Computed values

Within DFT-LDA, the trigonal MgAs2O6 (11-20) surface (space group P-31m, no. 162) (4.8 Å film) is found to have a calculated band-gap energy of 2.05 eV. Within r2SCAN meta-GGA, the (110) surface of MnRuCoSi (space group F-43m) (4.0 Å film) is found to have a calculated band-gap energy of 0.00 eV. the monoclinic ZnSnO2 (010) surface (space group Pm, no. 6) (15.3 Å film) was studied in r2SCAN meta-GGA, where its calculated band-gap energy equals 1.33 eV. Within WC, the orthorhombic La2MgO4 (110) surface (space group Cmce, no. 64) (5.0 Å film) is found to have a calculated band-gap energy of 3.50 eV. A (001) film of Ga2AuBa (about 14 Å thick (on the ordered crystal's own axes), with Al for the outermost Ga) was studied in HSE06 hybrid DFT, where its calculated band-gap energy equals 0.00 eV. Within SG4, the hexagonal Pt2Si3 (10-10) surface (space group P6_3/mmc, no. 194) (13.5 Å film) is found to have a calculated band-gap energy of 0.00 eV. Within r2SCAN meta-GGA, tetragonal Ti3Si2 (space group P4/mbm, no. 127) is found to have a calculated band-gap energy of 0.00 eV. A sheet of ZrSn2S6 (space group P-31m) (3 layers) was studied in HISS+SOC, where its calculated band-gap energy equals 2.17 eV. Within HSE06 hybrid DFT, monoclinic VTa2O6 (space group C2/m, no. 12) is found to have a calculated band-gap energy of 2.56 eV. Hf2MoTi2S5Se5 (space group Cm) was studied in HSE06 hybrid DFT, where its calculated band-gap energy equals 0.00 eV. Within PBEsol+DMFT, the (110) surface of inverse Heusler Mn2FeAl (space group F-43m) (4.0 Å film) is found to have a calculated band-gap energy of 0.00 eV. the tetragonal AlPtLaSi2 (100) surface (space group I4mm, no. 107) (10.9 Å film) was studied in HISS, where its calculated band-gap energy equals 0.00 eV. Within HISS, the trigonal InSnRbCl6 (11-20) surface (space group P312, no. 149) (14.1 Å film) is found to have a calculated band-gap energy of 4.65 eV. Within r2SCAN meta-GGA, the orthorhombic AgCs2Cl (001) surface (space group Cmcm, no. 63) (9.8 Å film) is found to have a calculated band-gap energy of 0.45 eV. Within DFT (PBEsol), a (100) film of InIr2Ca2 (about 10 Å thick (on the ordered crystal's own axes), with Ba for the outermost Ca) is found to have a calculated band-gap energy of 0.00 eV. Within HSE06 hybrid DFT, Mn2AuN (space group R-3m) is found to have a calculated band-gap energy of 0.00 eV. Within HSE06 hybrid DFT, a sheet of trigonal ZnSnSSe (space group P3m1, no. 156) (1 layer) is found to have a calculated band-gap energy of 2.36 eV. hexagonal Sn2Al3RhSc3 (space group P-62m, no. 189) was studied in HSE06 hybrid DFT, where its calculated band-gap energy equals 0.00 eV. Within HSE06 hybrid DFT, a (001) film of Hf2O (about 8 Å thick) is found to have a calculated band-gap energy of 0.00 eV. the tetragonal Na2FrSbS4 (100) surface (space group I-42m, no. 121) (3.7 Å film) was studied in HISS, where its calculated band-gap energy equals 3.67 eV. Within HSE03, tetragonal Mo4Nb5 (space group I4/mmm, no. 139) is found to have a calculated band-gap energy of 0.00 eV. Within HSEsol, the orthorhombic GaIn2Ba (010) surface (space group Amm2, no. 38) (12.6 Å film) is found to have a calculated band-gap energy of 0.00 eV. The (0001) surface of Rh3In4 (space group R-3m) (21.7 Å film) was studied in HSE06 hybrid DFT, where its calculated band-gap energy equals 0.00 eV. tetragonal Mo2Ta5 (space group I4/mmm, no. 139) was studied in HSE06 hybrid DFT, where its calculated band-gap energy equals 0.00 eV.